Relaxed structures from a DFT study of an extra H atom in amorphous Ru70Ta30

They can include metastable forms, forms that only their symmetry keeps from distorting, and reference structures, such as a clean host or a free molecule. Many lattices were held, and may come from another functional. Learned potentials proposed many of the starting structures, and made any amorphous part.

A cell of the glass with one added H atom (1 H, 70 Ru and 30 Ta atoms), relaxed in r2SCAN:
101
Lattice="11.5309 -0.0027 -0.241 -0.001 11.5664 0.2588 -0.2352 0.2482 11.3906" pbc="T T T"
Ta 1.361 5.039 0.18
Ru 6.343 1.145 0.435
Ru 1.936 0.37 0.609
Ru 10.438 4.46 0.648
Ru 3.03 2.68 0.675
Ru 4.205 5.162 0.74
Ru 3.697 9.585 0.981
Ta 5.262 7.686 1.214
Ru 11.108 0.12 1.448
Ru 11.46 7.104 1.421
Ru 8.428 11.323 1.371
Ta 9.066 6.658 1.622
Ta 1.058 9.497 1.565
Ta 7.866 2.863 1.695
Ru 6.691 5.348 1.667
Ru 5.225 3.071 1.933
Ru 4.12 0.64 1.954
Ru 2.58 6.984 2.021
Ru 7.553 8.687 2.038
Ru 10.509 2.47 2.284
Ta 5.915 10.488 2.407
Ru 10.206 9.316 2.452
Ta 1.557 2.253 2.722
Ru 3.079 4.406 2.935
Ru 0.352 4.813 2.929
Ru 9.004 4.576 3.195
Ru 6.477 1.17 3.427
Ru 9.271 0.241 3.469
Ru 2.05 11.259 3.52
Ta 4.762 6.171 3.558
Ta 3.487 8.967 3.554
H 7.474 11.26 3.812
Ru 7.489 6.611 3.872
Ru 6.405 3.994 4.041
Ru 0.989 8.372 4.05
Ru 4.068 2.191 4.085
Ru 5.879 8.554 4.331
Ru 8.544 9.028 4.359
Ta 10.249 6.99 4.458
Ru 0.091 1.264 4.62
Ta 1.743 6.013 4.623
Ta 11.096 10.275 4.733
Ru 4.529 11.125 4.745
Ta 8.257 2.317 4.809
Ta 10.838 3.746 4.764
Ru 1.818 3.526 5.278
Ta 4.213 4.239 5.626
Ru 2.464 0.87 5.682
Ru 3.454 7.468 5.8
Ru 8.641 5.476 5.851
Ru 5.945 6.064 5.926
Ru 2.29 9.943 5.899
Ta 7.494 10.841 5.879
Ru 9.926 0.704 6.154
Ta 5.306 1.419 6.248
Ru 7.473 8.063 6.535
Ru 6.798 3.626 6.743
Ta 0.603 8.001 6.744
Ru 9.825 9.398 6.721
Ta 4.904 9.536 6.782
Ru -0.128 5.247 6.939
Ru 0.551 2.116 7.081
Ru 9.419 3.297 7.063
Ru 7.677 1.181 7.388
Ru 3.145 2.63 7.491
Ta 2.615 5.688 7.589
Ru 9.834 7.023 7.605
Ta 0.693 11.059 7.787
Ru 5.094 7.311 8.062
Ru 3.323 11.429 8.165
Ru 5.043 4.69 8.271
Ru 2.421 8.604 8.342
Ta 7.617 5.962 8.362
Ru 5.843 11.049 8.647
Ru 9.488 10.999 8.634
Ta 7.603 9.164 8.751
Ta 10.493 1.879 8.867
Ru 1.022 3.903 8.898
Ru 5.382 1.993 9.008
Ru 0.653 6.525 9.106
Ru 11.231 9.096 9.112
Ta 7.74 3.105 9.232
Ru 10.2 4.707 9.349
Ru 1.748 1.487 9.505
Ru 7.839 0.446 9.898
Ta 3.352 3.777 9.889
Ru 3.269 6.569 9.922
Ta 4.441 9.098 9.897
Ru 1.872 10.436 10.214
Ta 10.017 7.09 10.296
Ru 5.697 6.327 10.401
Ta 4.04 0.515 10.572
Ru 11.151 11.439 10.611
Ru 8.018 5.08 10.891
Ru 5.771 3.806 10.955
Ru 7.485 7.817 10.978
Ru 1.527 8.033 11.02
Ru 9.171 2.267 11.224
Ru 6.322 10.298 11.246
Ta 9.301 9.782 11.319
Ru 0.161 2.712 11.359

A cell of the glass with one added H atom (1 H, 70 Ru and 30 Ta atoms), relaxed in r2SCAN:
101
Lattice="11.5488 0.2423 -0.2556 0.2432 11.6924 0.1733 -0.2446 0.166 11.2728" pbc="T T T"
Ru 10.25 3.705 0.176
Ta 4.041 10.594 0.311
Ru 5.795 0.887 0.361
Ta 9.67 6.432 0.508
Ru 8.353 0.317 0.566
Ta 0.797 7.466 0.873
Ru 4.94 8.095 0.909
Ta 9.909 9.674 0.917
Ru 11.033 0.924 1.073
Ru 1.268 2.618 1.063
Ru 7.663 4.783 1.112
Ru 7.685 7.864 1.472
H 1.962 9.892 1.466
Ru 2.236 11.704 1.734
Ru 3.342 4.212 1.874
Ru 3.033 6.746 1.874
Ru 6.27 10.188 1.939
Ta 5.828 2.848 2.045
Ru 8.695 2.47 2.146
Ru 0.651 5.087 2.052
Ta 5.614 5.899 2.348
Ru 4.308 0.291 2.615
Ru 10.368 7.637 2.64
Ru 9.686 4.894 2.69
Ru 0.61 9.683 2.692
Ru 7.059 0.527 2.876
Ta 11.239 2.899 3.031
Ta 3.582 9.4 3.033
Ru 9.877 11.756 3.152
Ta 2.925 2.336 3.369
Ru 5.997 8.143 3.54
Ta 8.471 9.548 3.466
Ta 1.26 7.369 3.736
Ru 7.378 4.272 3.844
Ru 8.282 6.705 3.958
Ru 4.7 4.359 4.156
Ta 1.263 11.633 4.16
Ru 2.068 4.604 4.345
Ru 3.787 6.87 4.358
Ru 5.409 1.884 4.456
Ru 11.171 5.661 4.616
Ta 8.115 1.985 4.752
Ru 10.942 10.049 4.877
Ta 5.84 10.726 4.88
Ru 3.386 0.456 5.278
Ru 10.066 7.868 5.332
Ru 2.434 9.265 5.33
Ru 10.498 0.925 5.391
Ru 1.231 2.138 5.424
Ru 6.189 6.206 5.454
Ru 8.446 11.108 5.494
Ru 7.479 8.56 5.776
Ta 10.441 3.567 5.859
Ru 4.897 8.514 5.854
Ru 1.599 6.75 6.136
Ru 6.142 3.567 6.224
Ru 8.343 4.867 6.31
Ru 3.608 3.064 6.388
Ta 3.817 5.653 6.711
Ru 1.457 11.239 6.71
Ru 6.014 0.815 6.804
Ru 1.174 4.212 7.05
Ru 10.919 6.398 7.213
Ru 4.14 10.583 7.24
Ru 0.589 8.791 7.33
Ru 9.533 9.454 7.339
Ta 8.895 0.645 7.451
Ta 8.471 6.963 7.67
Ru 3.199 8.19 7.768
Ru -0.003 1.699 7.892
Ru 5.983 7.56 7.896
Ta 6.914 10.151 7.927
Ta 2.569 1.48 8.012
Ru 7.917 2.88 7.977
Ru 10.167 4.18 8.318
Ta 6.148 5.012 8.368
Ru 11.351 11.271 8.421
Ru 5.275 2.587 8.63
Ta 1.584 6.415 8.779
Ru 3.266 4.11 8.892
Ta 2.196 10.229 9.093
Ru 6.953 0.7 9.363
Ta 10.94 8.606 9.407
Ru 4.622 11.864 9.491
Ru 4.83 9.105 9.589
Ru 8.31 5.23 9.718
Ru 4.139 6.489 9.705
Ta 0.8 3.443 9.766
Ru 9.264 10.767 9.832
Ru 8.333 8.287 9.87
Ru 11.049 6.035 9.975
Ta 9.973 1.668 10.069
Ru 1.14 0.838 10.297
Ru 2.485 8.243 10.645
Ta 7.356 2.95 10.704
Ta 6.409 6.789 10.735
Ta 6.755 10.109 10.895
Ru 5.006 4.231 10.954
Ta 3.305 2.336 11.107
Ru 2.118 5.343 11.058
Ru 0.342 10.249 11.266

A cell of the glass with one added H atom (1 H, 70 Ru and 30 Ta atoms), relaxed in r2SCAN:
101
Lattice="11.7576 -0.0769 0.1308 -0.0776 11.8191 0.1253 0.1297 0.1195 10.9667" pbc="T T T"
Ru 9.768 7.49 0.429
Ru 7.554 3.041 0.533
Ru 0.789 7.528 0.542
Ta 2.376 9.593 0.807
Ta 8.596 9.716 0.831
Ru 11.178 1.416 0.877
Ru 11.616 4.172 1.007
Ru 3.731 4.497 1.109
Ru 3.522 7.305 1.19
Ru 5.316 10.561 1.267
Ru 3.472 0.202 1.48
Ta 6.123 4.832 1.624
Ru 7.287 0.578 1.664
Ta 1.76 2.499 1.686
Ta 6.302 7.809 1.748
Ru 8.819 5.246 1.755
Ru 5.001 2.311 2.044
Ru 1.755 5.51 2.191
Ru 0.831 11.556 2.154
Ta 9.616 2.824 2.293
Ru 9.775 11.363 2.432
Ta 11.069 6.28 2.473
Ta 11.248 9.222 2.469
Ru 7.128 10.029 2.978
Ru 8.784 7.802 3.11
Ru 4.332 9.054 3.079
Ru 1.787 7.876 3.217
Ru 7.291 2.746 3.322
Ru 0.074 3.788 3.537
Ru 4.289 6.249 3.485
Ru 2.971 3.815 3.651
Ru 7.141 5.993 3.669
Ta 5.523 0.465 3.775
Ru 2.92 1.141 3.777
Ta 2.202 10.32 3.86
Ta 11.698 1.17 3.972
Ru 8.314 0.406 4.128
Ru 5.408 4.042 4.394
Ru 9.717 5.407 4.362
Ru 11.033 7.88 4.71
Ta 1.224 5.802 4.805
Ta 6.366 8.438 4.807
Ru 9.016 9.691 4.793
Ru 9.496 2.457 4.891
Ru 11.479 10.623 4.997
Ru 1.643 2.852 5.674
Ta 3.494 7.724 5.697
Ta 7.848 4.327 5.815
Ru 5.739 6.268 5.84
Ru 4.035 10.2 5.751
Ru 6.746 10.853 5.783
Ta 4.142 2.231 5.856
Ru 3.39 5.066 5.902
Ru 8.545 7.212 5.946
Ru 6.718 1.823 6.009
Ru 10.985 3.962 6.118
Ru 1.261 8.871 6.11
Ru 1.982 11.803 6.074
Ru 11.546 1.306 6.537
Ta 9.291 11.779 6.599
Ta 11.057 6.551 6.94
Ru 10.358 9.147 6.941
Ru 5.594 4.075 7.154
Ru 1.73 6.293 7.633
Ta 7.734 9.304 7.572
Ru 5.265 8.57 7.665
Ru 9.596 2.401 7.81
H 1.927 8.344 7.776
Ta 0.154 10.988 7.84
Ta 5.14 11.233 7.804
Ta 0.503 3.986 7.989
Ru 9.239 5.015 7.969
Ta 6.953 6.336 8.129
Ru 7.578 0.557 8.224
Ta 2.41 1.195 8.153
Ru 3.099 3.767 8.161
Ru 4.291 6.124 8.248
Ru 5.015 1.849 8.305
Ru 2.638 10.244 8.264
Ta 7.425 3.197 8.76
Ru 9.418 7.499 8.788
Ru 11.198 1.116 9.234
Ta 0.186 8.439 9.171
Ru 9.414 10.47 9.233
Ru 2.902 7.872 9.547
Ru 11.308 5.846 9.747
Ru 5.239 4.164 9.791
Ru 1.142 2.92 10.067
Ru 7.335 8.253 10.111
Ru 6.81 10.725 10.058
Ru 4.043 11.54 10.062
Ta 10.001 3.625 10.229
Ta 2.242 5.448 10.252
Ru 8.132 5.73 10.412
Ru 4.893 9.061 10.402
Ru 1.703 0.347 10.456
Ta 9.035 0.841 10.603
Ru 5.467 6.504 10.598
Ta 5.983 1.349 10.68
Ru 3.598 2.381 10.673
Ru 11.547 10.35 11.026
